Calculated properties

Task: estimate the DFT (r2SCAN) result for neutral V_{Ga} in GaTa3C2 in P63/mmc (48-atom supercell, referenced to the pure elements).
Answer: E_form 2.9 eV

Q: What does hybrid DFT (HSE06) give for a film with its surfaces parallel to the (10-10) planes of CuMg5 (thickness ≈ 9 Å, indexed as {11-20} in the underlying hexagonal cell, In substituted for the outermost Mg)?
A: The density of electronic states g(E) within roughly 0.2 eV on either side of the Fermi level is 0.356 states/eV per atom.

Task: estimate the DFT (PBEsol) result for NaLiCO3 (lithium sodium carbonate) in P63/mmc (remark: doubtful).
Answer: hole eff. mass (directional harmonic avg.) 1.962 mₑ

Q: What does PET-OMat-S (machine-learned potential) give for the (001) surface of Rh4Pd in Immm (13.5 Å film)?
A: The E_surf is 2.3 J/m^2.

Task: estimate the MVS result for Nb3KRb2O9 in P3m1 (remark: doubtful).
Answer: hole eff. mass (directional harmonic avg.) 1.716 mₑ

Task: estimate the DFT (r2SCAN) result for Al_{V} in Sr3V2O8 (strontium orthovanadate) in R-3m (dopant: Al, 12.5%).
Answer: lattice constant a 5.615 angstrom, cell parameter along the c axis 20.13 angstrom and volume change per atom 0.263 %

Q: What does DFT (r2SCAN) give for neutral V_{Hg} (site 1 of 2) in Zn4Hg3S7 in I-4m2 (calculated in a cell of 28 atoms) (remark: doubtful: the moment doesn't fit the electron count, so bands are partly filled on this k-mesh)?
A: The computed largest gap near EF is 1.091 eV and the computed energy gap between occupied and unoccupied states is 0.000 eV.

Task: estimate the DFT (r2SCAN) result for a (100)-oriented surface of AgScSe2 in P212121 (4.0 Å thin film).
Answer: ionization potential 6.0 eV

Task: estimate the HSE12s result for Ti2InN in P63/mmc.
Answer: density of electronic states g(E) within roughly 0.4 eV on either side of the Fermi level 0.369 states/eV per atom

Task: estimate the PET-MAD-S 1.6+D3(BJ) (machine-learned potential) result for Ga2In2S3Se3 in R3.
Answer: E_f -0.7 eV/atom

Task: estimate the HISS result for LiRb2AsO4 in P21.
Answer: computed largest gap near EF 6.580 eV and computed energy gap between occupied and unoccupied states 6.580 eV

Q: What does DFT (r2SCAN) give for a (100)-oriented surface of ZnNa2SiSe4 in I-4 (13.3 Å thin film) (remark: doubtful: it includes the strain energy of another functional's geometry)?
A: The E_surf is 0.3 J/m^2.

Q: What does HSEsol give for Al2O3 in Cmc21?
A: The computed direct band gap is 5.962 eV.
In experiments on Al2O3 (α (sapphire), R-3c), the band gap is 8.8 eV.

Task: estimate the DFT (PBEsol) result for GaAl2Ir2La2 in C2/m.
Answer: mean atomic volume 20 Å^3/atom

Task: estimate the hybrid DFT (HSE06) result for a (110)-oriented surface of ordered ZnSe0.5Te0.5 in I-42d (10.4 Å thin film).
Answer: average nearest-neighbor distance ⟨dNN⟩ 2.481 angstrom, distance between the top and bottom atomic planes of the slab 8.812 angstrom and minimum interatomic distance 2.389 angstrom

Q: What does hybrid DFT (HSE06) give for Pd_{Rh} in PtRhV6 in Pm-3 (1-in-4 replacement)?
A: The ΔE_sub is 1.1 eV.

Task: estimate the DFT (r2SCAN) result for Co4CaSrB4 in F222.
Answer: density of electronic states g(E) within roughly 0.4 eV on either side of the Fermi level 0.283 states/eV per atom

Q: What does DFT (PBEsol) give for a (100)-oriented surface of NiRhCaSi2 in I-4m2 (7.9 Å thin film)?
A: The E_surf is 1.7 J/m^2.

Task: estimate the mBEEF result for neutral V_{Cd} (site 3 of 3) in ordered Mg0.25Cd0.75Se in P3m1 (calculated in a cell of 32 atoms).
Answer: computed largest gap near EF 1.746 eV and computed energy gap between occupied and unoccupied states 0.000 eV

Q: What does DFT (LDA) give for the (11-20) surface of In2Ga3AsSb4 in R3m (4.4 Å film)?
A: The computed VBM–CBM gap is 1.2 eV.

Q: What does HSE12+SOC give for a film with its surfaces parallel to the (101) planes of BiLu2O2 (about 7 Å thick, orientation given in the ordered crystal's axes, with yttrium in place of the outermost lutetium) (remark: doubtful)?
A: The work function φ is 2.5 eV.

Q: What does DFT (PBEsol) give for S substituting for P (next to 6 Hf and 3 Os) in HfOsP in P31m (1 in 9)?
A: The ΔE_sub is 1.1 eV.

Q: What does DFT (r2SCAN) give for Al4CrHf in Pmma?
A: The E_f is -0.1 eV/atom.

Task: estimate the TM result for the (11-20) surface of KBiTe2 in R-3m (4.5 Å film).
Answer: CBM depth below vacuum 2.8 eV

Task: estimate the MACE-MPA-0 (machine-learned potential) result for CoAl7Pd4 in Amm2 (middle impurity pair).
Answer: pair binding energy (negative = bound) 0.019 eV

Task: estimate the DFT (r2SCAN) result for LuY3Ca2O8 in Cm (remark: doubtful).
Answer: hole eff. mass (directional harmonic avg.) 1.479 mₑ

Task: estimate the r2SCAN+D4 result for a 2D slab of AgC4N3 (silver tricyanomethanide) in Ima2 (2-layer stack).
Answer: ionization potential 6.1 eV

Task: estimate the r2SCAN+D3(BJ)-ATM result for a (001)-oriented surface of Ti2GeO6 in P42/mnm (13.2 Å thin film).
Answer: CBM depth below vacuum 4.3 eV

Q: What does WC give for wolframite-type magnesium molybdate in P2/c (remark: doubtful: it includes the strain energy of another functional's geometry)?
A: The E_f is -2.5 eV/atom.
In experiments on MgMoO4 (C2/m), the formation enthalpy is -329.9 kcal/mol (298 K).

Q: What does HLE16 give for a (11-20)-oriented surface of PdLiKCl6 in P312 (9.4 Å thin film)?
A: The ionization potential is 8.9 eV.

Task: estimate the DFT (LDA) result for neutral V_{Sr} (next to 3 Ba and 5 Sr) in Sr7Ba2 in P-3m1 (36-atom supercell, Ba-rich conditions) (remark: doubtful: it includes the strain energy of another functional's geometry).
Answer: E_form 2.2 eV

Task: estimate the r2SCAN+D3(BJ)-ATM result for La2GeI2 in R-3m.
Answer: electron effective mass 0.47 mₑ